DFT results

1. ordered PtS1.25Se0.75 (Pm): r2SCAN+D3(BJ) formation energy -0.49 eV/atom
2. Rb2TeO2F4 (C2/m): r²SCAN formation energy -2.24 eV/atom
3. Zn2SrBaGe2 (P-3m1): vdW-DF3-opt2 (remark: doubtful: it includes the strain energy of another functional's geometry) formation energy -0.58 eV/atom
4. Ga3AlBa2Se8 (Pm): GGA-PBEsol formation energy -1.14 eV/atom
5. NiPt2Ta (I4/mmm): GGA-PBEsol formation energy -0.68 eV/atom
6. AgAu3Cs4 (Pmm2): r²SCAN formation energy -0.27 eV/atom
7. Ga2SrTe4 (Cccm): r²SCAN formation energy -0.89 eV/atom
8. Na2RbCsS2 (P4mm): WC formation energy -1.25 eV/atom